Simulation summary

At the r2SCAN+rVV10 with HSE06 band edges level, the CdGeAs2(110)/MgGeAs2(110) heterointerface (remark: not checked against measurements) shows an E_v(CdGeAs2) - E_v(MgGeAs2) of 0.38 eV and an E_c(CdGeAs2) - E_c(MgGeAs2) of -0.68 eV.